* monoclinic Eu3Y(PO4)4 (space group Cm): DFT-r2SCAN electron density-of-states effective mass 19 m_e, effective density of states at the conduction band edge at 300 K 2.1e+21 cm^-3, spacing of the two lowest conduction bands in the spin channel of the CBM 0.00 eV, energy distance to the bottom of the conduction band of opposite spin 3.83 eV, effective mass of holes 31 m_e, density-of-states mass m_d* for holes 18 m_e
* orthorhombic VCrB (space group Cmcm): DFT-r2SCAN V 3d electron count per atom (filled states) 3.9, barycentre of the filled part of the V 3d band referenced to the Fermi energy -2.53 eV, Cr 3d electron count per atom (filled states) 5.0, barycentre of the filled part of the Cr 3d band referenced to the Fermi energy -2.36 eV, B 2p electron count per atom (filled states) 2.6, barycentre of the filled part of the B 2p band referenced to the Fermi energy -4.77 eV
* monoclinic Ti6Co2N (space group P21/c): DFT-r2SCAN optical absorption per unit volume of a small spherical particle in water between 400 and 700 nm 11 μm²/μm³, optical absorption per unit volume of a small spherical particle in water between 700 and 1350 nm 4.0 μm²/μm³
* monoclinic La4Bi3Sb (space group P2/c): DFT-HSE06 theoretical E_g (with SOC) 0.00 eV
* trigonal Nb3GaCN (space group P-3m1): DFT-r2SCAN N(E_F) 0.38 per eV per atom
* hexagonal AmZn5 (space group P6/mmm): DFT-r2SCAN average net Bader charge per Am atom 1.13 e, average net Bader charge per Zn atom -0.23 e
* YPd7Sb2 (space group I4/mmm): DFT-r2SCAN plasma frequency ω_p 4.17 eV, square root of the mean-square Fermi velocity 5.49 ×10⁵ m/s, ρ_0 × λ 18.9 ×10⁻¹⁶ Ω m², smallest principal plasma frequency 4.08 eV, maximum Drude plasma frequency 4.33 eV, resistivity × MFP along the best axis 18.7 ×10⁻¹⁶ Ω m²
* trigonal SrCrTcO6 (space group P312): DFT-r2SCAN shortest Tc–O bond length 1.89 Å, shortest Cr–O bond length 1.92 Å, shortest Sr–O bond length 2.53 Å
* orthorhombic Cs2SeOF4 (space group Cmcm): DFT-HSE06 theoretical E_g 6.73 eV
* tetragonal YPt2In2 (space group P4/nmm): DFT-r2SCAN optical absorption per unit volume of a small spherical particle in water between 400 and 700 nm 22 μm²/μm³, optical absorption per unit volume of a small spherical particle in water between 700 and 1350 nm 5.1 μm²/μm³
* Hf3ZrO8 (space group P-1): GW (G0W0 from r2SCAN) theoretical direct gap E_g^dir 6.04 eV, Z(VBM) 0.77, quasiparticle renormalization factor Z at the CBM 0.82, theoretical E_g (with SOC) 5.97 eV, theoretical minimum vertical band gap in the presence of SOC 6.04 eV
* ScRhPdSb (space group F-43m): DFT-r2SCAN orbital-resolved DOS at E_F for Sc 3d (eV⁻¹ per Sc atom) 0.42, orbital-resolved DOS at E_F for Rh 4d (eV⁻¹ per Rh atom) 0.61, orbital-resolved DOS at E_F for Pd 4d (eV⁻¹ per Pd atom) 0.32, orbital-resolved DOS at E_F for Sb 5s (eV⁻¹ per Sb atom) 0.049, orbital-resolved DOS at E_F for Sb 5p (eV⁻¹ per Sb atom) 0.47